DFT results

Q: What does rVV10 give for WHfTe3S (space group Cm, no. 8)?
A: The ΔEf is -0.42 eV atom⁻¹.

Task: estimate the HSE06 result for CaAuBi2 (space group P4/nmm, no. 129) (remark: doubtful: it includes the strain energy of another functional's geometry).
Answer: ΔEf -0.48 eV atom⁻¹

Task: estimate the PBEsol result for A15 W3Si.
Answer: ΔEf -0.11 eV atom⁻¹

Task: estimate the HSE06 result for vacancy-ordered double perovskite rubidium hexabromostannate.
Answer: ΔEf -1.37 eV atom⁻¹

Q: What does HSE06+D3(BJ) give for VSnPtSe6 (space group Cm, no. 8) (remark: doubtful: it includes the strain energy of another functional's geometry)?
A: The ΔEf is -0.54 eV atom⁻¹.

Q: What does r2SCAN give for LaGaAl2O6 (space group P-1, no. 2)?
A: The ΔEf is -3.06 eV atom⁻¹.

Task: estimate the r2SCAN result for HfPdCuGa (space group F-43m).
Answer: ΔEf -0.52 eV atom⁻¹

Task: estimate the r2SCAN+D3(BJ) result for a sheet of CdSbI (space group P21/m) (1 layer).
Answer: ΔEf -0.43 eV atom⁻¹

Q: What does HSE06 give for Tl2TeCl4I2 (space group I4/m, no. 87)?
A: The ΔEf is -0.72 eV atom⁻¹.

Experiment gives ZrSi (Pnma) a formation enthalpy of -37 kcal/mol (FeB type, 298 K).
Task: estimate the r2SCAN result for FeB-type zirconium monosilicide.
Answer: ΔEf -0.99 eV atom⁻¹

Q: What does GAM give for LaNiIn (space group P-62m) (remark: doubtful: it includes the strain energy of another functional's geometry)?
A: The ΔEf is -0.35 eV atom⁻¹.

Task: estimate the optB88-vdW result for barium iridate (BaIrO3) (space group P6_3mc, no. 186) (remark: doubtful: it includes the strain energy of another functional's geometry).
Answer: ΔEf -2.00 eV atom⁻¹

Task: estimate the r2SCAN result for Nb2CuC (space group P63/mmc).
Answer: ΔEf -0.27 eV atom⁻¹

Q: What does HSE06 give for Ca3Mg4La (space group P4/mmm, no. 123) (remark: doubtful: it includes the strain energy of another functional's geometry)?
A: The ΔEf is -0.09 eV atom⁻¹.

Q: What does MACE-MPA-0 (machine-learned potential) give for Ca3Pt2Au (space group Cmmm)?
A: The ΔEf is -0.86 eV atom⁻¹.

Task: estimate the HSE06 result for Y3Au2Zn3 (space group Cmcm) (remark: doubtful: it includes the strain energy of another functional's geometry).
Answer: ΔEf -0.61 eV atom⁻¹

Q: What does r2SCAN+D4 give for Ag2Cu2In (space group R-3m, no. 166) (remark: doubtful: it includes the strain energy of another functional's geometry)?
A: The ΔEf is 0.18 eV atom⁻¹.

Q: What does TPSS give for CdSnO3 (space group Pnma) (remark: doubtful: it includes the strain energy of another functional's geometry)?
A: The ΔEf is -1.52 eV atom⁻¹.

Q: What does r2SCAN+SOC give for Au4Cu3 (space group I4/mmm, no. 139) (remark: doubtful: it includes the strain energy of another functional's geometry)?
A: The ΔEf is -0.03 eV atom⁻¹.

Task: estimate the vdW-DF-C09 result for LaZrNi2Ge2 (space group P-3m1) (remark: doubtful: it includes the strain energy of another functional's geometry).
Answer: ΔEf -0.79 eV atom⁻¹

Q: What does LDA give for Zr6IrBi2 (space group P-62m, no. 189) (remark: doubtful: it includes the strain energy of another functional's geometry)?
A: The ΔEf is -0.54 eV atom⁻¹.

Q: What does SOGGA11 give for Ag7AuAl2Sb (space group Cm, no. 8)?
A: The ΔEf is -0.08 eV atom⁻¹.

Task: estimate the PBEsol result for Nb4SiBi2 (space group I4/mcm, no. 140).
Answer: ΔEf -0.31 eV atom⁻¹

Task: estimate the optB88-vdW result for BaMgAuGa2 (space group Imm2) (remark: doubtful: it includes the strain energy of another functional's geometry).
Answer: ΔEf -0.56 eV atom⁻¹